Compound & Symmetry & System & Theory & Remark & Magnetization M [μB per atom] \\
\hline
tetragonal Ir$_{2}$FeHf$_{3}$ & P4/mmm, No. 123 & -1.2% biaxial strain in the (001) plane & DFT-PBEsol & doubtful & 0.16 \\
tetragonal Pt$_{2}$Co$_{2}$Fe$_{3}$Mn$_{3}$ & P4mm, No. 99 & on the lattice of Mn3Fe3Co2Ni2 & BEEF-vdW & doubtful & 0.97 \\
orthorhombic CuCo$_{2}$Ca$_{2}$O$_{5}$ & Amm2, No. 38 & +2% biaxial strain in the (001) plane & v2-sregTM & doubtful: the result may owe much to the strain of another method's geometry & 0.41 \\
orthorhombic V$_{4}$O$_{9}$ & Pnma, No. 62 & +1.5% uniaxial strain along [010], other dimensions held & DFT-r2SCAN & - & 0.15 \\